Simulation summary

Crystal & Space group & Case & Functional & Remark & Result \\
\hline
CH3I(ads) on IrAl(110) with Al/Ir termination & - & - & RPBE//rev-vdW-DF2 & the same calculation in rev-vdW-DF2 missed its lab check & adsorption energy (negative values indicate binding) -0.26 eV; formation energy taking CH4(g), HI(g) and H2(g) as reference states 0.48 eV \\
BaTiO3 perovskite with 2 Nb on Ti sites and 1 barium vacancy per 8 f.u. & - & lowest arrangement found, stress-free, space group Cm, pseudocubic axes a ≤ b ≤ c, single domain at 0 K and fixed strain & r²SCAN+rVV10 with PBEsol's Born charges and ε∞ & this method missed its lab check; the cell is polar, so this may be a frozen ferroelectric's response & average static dielectric constant 82.3; a-axis static dielectric constant 53.4; static dielectric constant along b 53.4; c-axis static dielectric constant 140 \\
reaction MoHCp2* → MoH(Cp)* + (Cp)* on Mo(321) & - & - & rev-vdW-DF2 & - & TS Mo···C distance (bond cleavage) 3.09 Å; ν_imag of the transition state (magnitude, slab frozen) 85 1/cm; net QTAIM charge on the adsorbate in the transition state -1.94 e; ZPE difference between transition state and initial state -0.01 eV \\
rutile GeO2 & P42/mnm & Si on Ge's site next to interstitial H, charge +1, atom: O with 1 H at 0.99 Å, 2 Ge at 2.02 Å and 1 Si at 2.04 Å, 1.0 Å from the defect & HSE06 ΔSCF on r²SCAN geometries & such values missed their lab check & O 1s core-level binding energy shift from the defect-free crystal 2.16 eV \\
H-terminated Si(111) (one H per surface Si atom) & - & etch step (*Si)GeBr3 + HCl(g) → *SiH + GeBr3Cl(g) (HCl breaking the last Ge-Si back bond), 1.15 nm² cell & r²SCAN+rVV10 & its k-points omit Γ, so the gap may be too wide & E_LUMO of the reacted slab (E_vac = 0, any gas product removed) -3.62 eV \\
the reaction N2H4* → 2 NH2* on Rh(111) precovered with 7.9 NH per nm² & - & 1.01 nm² cell & harmonic transition-state theory on r²SCAN+rVV10//rev-vdW-DF2 & the same calculation in rev-vdW-DF2 missed its lab check on clean surfaces' barriers; the barrier may be too high, as the path starts above the reactants' lowest state; the layer rearranges into a higher form than its reference, and a lower one may exist; any barrier to entering the layer is left out; the slab's lower magnetic state isn't used & common logarithm of the reaction probability per surface collision from the gas phase at 300 °C, layer blocking not included -4.8 \\
the reaction CH3C(N)NCHO* → CH3C(N)NCO* + H* on Cu(111) & - & - & harmonic transition-state theory on RPBE//rev-vdW-DF2 & - & log10 of the rate constant of the forward reaction in s⁻¹ at 200 °C 6.1; log10 of the rate constant of the forward reaction in s⁻¹ at 300 °C 7.6; log10 of the rate constant of the forward reaction in s⁻¹ at 400 °C 8.6; common logarithm of the rate constant of the back reaction in s⁻¹ per site, at 300 °C and unit coverages 6.6 \\
dried a-SiO2 with strained, exposed Si sites and 1.4 free OH/nm² & - & reaction O-H* + Ru(tmm)(CO)3 → O-Ru(CO)3(tmm·H)* (Ru(tmm)(CO)3 = tricarbonyl(trimethylenemethane)ruthenium), 1.45 nm² cell, gas at 10 Pa & transition-state theory on optB88-vdW//r²SCAN+rVV10 & r2SCAN+rVV10 missed its lab check on sticking probabilities; a lower path may exist; one patch of a glass that a learned potential made; the product can fall back, so it assumes a further step that takes 1 s; the saddle covers only part of the step; the saddle may be that of another motion; the slab has a lower form & log10 of the site-normalised net rate (s⁻¹) at 150 °C, parallel reactions not considered -2.3; log10 of the site-normalised net rate (s⁻¹) at 250 °C, parallel reactions not considered -4.5; log10 of the site-normalised net rate (s⁻¹) at 350 °C, parallel reactions not considered -6.0; log10 of the site-normalised net rate (s⁻¹) at 450 °C, parallel reactions not considered -7.1 \\
H2_ads + F_ads -> HF_ads + H_ads on Al3Ta(110) (Al-terminated) & - & - & optB88-vdW//rev-vdW-DF2 & the same calculation in rev-vdW-DF2 missed its lab check & Ea relative to separately adsorbed reactants 1.60 eV \\
amorphous InGaZnO4 quenched at 270 K/ps & - & Ga atom (bonded to 5 O; 2.44 Å from the defect) at interstitial H (charge +1; as a hydroxyl; nearest metals Ga at 2.4 Å, Zn at 2.5 Å, Zn at 2.6 Å, In at 2.9 Å and Zn at 2.9 Å) & r2SCAN & not checked against measurements; a learned potential made the glass; includes a lasting rearrangement of the glass; without the cell's charged background, about 0.2 eV higher per unit of positive charge; with the core hole its sign may differ & initial-state Ga 1s core-level binding energy shift relative to the Ga average in the defect-free film -0.08 eV; initial-state gallium 1s core-electron binding energy minus that of the same atom without the defect -0.04 eV \\
gas-phase dissociation HfF2(NMe2)2 → HfF(NMe2)2 + F & - & - & r²SCAN-D4//ωB97X-D3(BJ) & not checked against measurements & bond dissociation energy at 0 K 6.91 eV \\
gaseous MoEt & - & name: ethylmolybdenum & binary-encounter-Bethe (BEB) theory on Hartree-Fock orbitals with an ωB97M-V threshold & not checked against measurements; Hartree-Fock's electronic state may differ from DFT's & total EI cross section (8 eV) 0.248 Å²; total EI cross section (10 eV) 0.811 Å²; total EI cross section (12 eV) 1.88 Å²; total EI cross section (15 eV) 3.52 Å²; total EI cross section (20 eV) 6.24 Å²; total EI cross section (30 eV) 9.55 Å² \\
zinc-blende GaAs & F-43m & Mo on Ga's site, charge +1, 2 unpaired electrons, no free-carrier scattering, 1e20 defects/cm³ & HSE06 (partly with r²SCAN force constants) + T-matrix and Boltzmann transport & the same calculation in r2SCAN missed its lab check on dopants that give free carriers; the defect's scattering is probably a little low; leaves out scattering by the defect's spin or reorientation; from a small supercell, whose images affect the defect strongly & average rate of phonon scattering by defects at 0.5 THz from bond-stiffness changes alone 0.019 ns⁻¹; average rate of phonon scattering by defects at 1 THz from bond-stiffness changes alone 0.38 ns⁻¹; average rate of phonon scattering by defects at 1.5 THz from bond-stiffness changes alone 2.7 ns⁻¹; average rate of phonon scattering by defects at 2 THz from bond-stiffness changes alone 17 ns⁻¹; average rate of phonon scattering by defects at 3 THz from bond-stiffness changes alone 28 ns⁻¹; average rate of phonon scattering by defects at 4 THz from bond-stiffness changes alone 3.8 ns⁻¹ \\
gaseous Mo(C2H4)(CO)⁺ & - & sextet, cation of: carbonyl(ethylene)molybdenum & PBE0-D3(BJ)//ωB97X-D3(BJ) & a ground state's spin is unsure & ΔE_elec (quartet − sextet) -0.06 eV \\
Hf(OtBu)4 adsorbed on TiN(111), with a full layer of O in the places of the next N & - & coverage 0.68 per nm², intact & r²SCAN+rVV10 & an idealized termination; a bond of the surface opens & shortest O-Ti bond length between adsorbate and surface 2.01 Å; largest change in d(Hf–O) from the free to the adsorbed molecule 0.241 Å; largest change in d(C–O) from the free to the adsorbed molecule 0.097 Å; largest change in C-C bond length on adsorption -0.012 Å \\
Co(cyclo[CCHCHCHCH])(CO)2 adsorbed on Co/Si-terminated CoSi(100) & - & - & optB88-vdW//rev-vdW-DF2 & the same calculation in rev-vdW-DF2 missed its lab check; some starts fell apart, so it may be short-lived & formation energy relative to Co(s), CH4(g), H2O(g) and H2(g) 7.32 eV \\